{"formula": "C6 Ir1 N2 P4 Rh1 Sr6", "sg": "Pm", "xc": "CAM-B3LYP", "excess enthalpy over a mechanical mixture of Pm Sr3IrC3P2N and Pm Sr3RhC3P2N [meV atom⁻¹]": -8.221}